Calculated properties

HSE06 on r²SCAN+rVV10 geometries gives Bi-doped antipolar orthorhombic Pbca HfO₂ with 12.5% Bi on the cation sites and 3.12% charge-compensating O vacancies on the O sites (zero external stress, random alloy modelled by one Hf₂₈Bi₄O₆₂ SQS) (remark: not checked against measurements) a ΔE vs. Pca2_1 of 7.2 meV per formula unit. LAK on r²SCAN geometries predicts that an O atom (bonded to 1 Ga and 2 Zn; 2.85 Å from the defect) at an O vacancy holding one H (charge -1; as H on metal; the missing O was bonded to 1 Ga and 2 Zn; nearest metals Ga at 1.5 Å, Zn at 1.7 Å, Zn at 1.8 Å, Zn at 2.7 Å and Ga at 3.3 Å) in amorphous In-Ga-Zn-O (In:Ga:Zn = 1:3:6) (remark: such values missed their lab check; a learned potential made the glass; metals trap two of the electrons, and in HSE06 such forms are almost never as stable as charge +1) has a ¹⁷O quadrupolar coupling constant C_Q of 3.92 MHz.